crystal & system & theory & remark & result \\
\hline
α-cristobalite SiO$_2$(101) with a single-silanol surface concentration of 4.9 × 10¹⁴ cm⁻² & reaction O-H* + O-SiH3* → (O)2SiH2* + H2 (later ligand exchange; following O-H* + SiH3(NiPr2) → O-SiH3* + HNiPr2; the grafted Si is bonded to one O of the surface), A$_{cell}$ = 1.63 nm² & r²SCAN+rVV10 & - & zero-point vibrational energy correction to the activation barrier -0.07 eV; zero-point vibrational energy correction to the reaction energy with the products separated -0.19 eV \\
β-Si$_3$N$_4$(0001) slab capped with 6.0 NH$_2$/nm² and 6.0 NH/nm² & etch step (*N)2(*NH)Ti(NH2) + HF(g) + H2O(g) → (*N)2(*NH)TiF + H2O(g) + NH3(g) (HF replacing NH2, with H2O as the proton's relay; Ti in place of the reacting Si atom), A$_{cell}$ = 1.50 nm² & r²SCAN+rVV10 & a proton is already shared or passed in the adsorbed state & zero-point energy correction to the barrier relative to the adsorbed reactant -0.18 eV; ZPE correction to the coadsorption energy of both molecules before reaction 0.26 eV \\
H-terminated Ge(111) with one H per top-layer Ge atom & etch step (*Ge)2GeCl2 + Cl(g) → (*Ge)GeCl3 + *Ge• (Cl• breaking the Ge-Ge back bond; once the site has reacted with 1 HCl), 1.25 nm² slab cell & r²SCAN+rVV10 & its electronic state is in doubt & zero-point vibrational energy correction to the reaction barrier from the path's starting geometry -0.01 eV \\
H/Si(100)-(2×1) with H-Si-Si-H dimers & etch step (*Si)2(*SiH)Si• + NF3(g) → (*Si)2(*SiH)SiF + NF2(g) (the dangling bond taking F from NF3), A$_{cell}$ = 1.18 nm² & r²SCAN+rVV10 & - & zero-point energy correction to the barrier relative to the adsorbed reactant -0.04 eV; ΔZPE (separated reactants → TS) -0.03 eV; zero-point energy correction to the adsorption energy prior to reaction 0.01 eV; change in zero-point energy from isolated reactants to isolated products -0.04 eV \\